Calculated properties

compound, system, functional, remark, result
clean (0001) facet of Ru, "reaction HfCl4 → HfCl3* + Cl* at a full inhibitor layer of methanethiol (bound by MeSH → CH3S* + ½ H2; 6.3 per nm²), less one molecule per cell,, 1.57 nm² surface unit cell, gas-phase pressure of 10 Pa", transition-state theory on optB88-vdW//r2SCAN+rVV10, "not checked against measurements; an unconfirmed saddle; the inhibitors move aside, over an unknown barrier; with estimated vibrations", "Arrhenius activation energy of the surface reaction starting from the adsorbed state at 250 °C 0.38 eV; log10[k(250 °C)/s⁻¹] for the adsorbed precursor state reacting 9.4; log10 of the backward rate constant (s⁻¹) at 250 °C 10.9; log10(forward TOF / s⁻¹) at 250 °C, without the back reaction 4.1"
amorphous SiO2 with 4.1 F per nm², "reaction RuO4 → RuO4* (with its Ru=O added across a bond of the surface's Si, which opens), 1.45 nm² cell, gas at 10 Pa", transition-state theory on ωB97M-V//r2SCAN+rVV10, r2SCAN+rVV10 missed its lab check on sticking probabilities; a higher saddle may lie on the way; an unconfirmed saddle; its electronic state is in doubt; one patch of a glass that a learned potential made; the slab has a lower form; with estimated vibrations, "Arrhenius activation energy of the surface reaction starting from the adsorbed state at 250 °C 1.18 eV; log10[k(250 °C)/s⁻¹] for the adsorbed precursor state reacting -0.2; log10(forward TOF / s⁻¹) at 250 °C, without the back reaction -7.3"